Computed values

DFT (r2SCAN) gives hexagonal AlCu2Hf in P63/mmc an a-axis length of 4.173 Å and a c of 7.933 Å.

MACE-MPA-0 (machine-learned potential) predicts that a neutral V_{Nb} center (site 1 of 5) in triclinic ordered NbAs0.125P0.875 in P1 (32-atom cell, from the pure elements) has an energy of formation of 2.86 eV.